Calculated properties

Crystal & Space group & Case & Theory & Theoretical band gap [eV] \\
\hline
GeSiN2O & Cc & (010) surface, 5.6 Å film & HSE06@PBE & 3.41 \\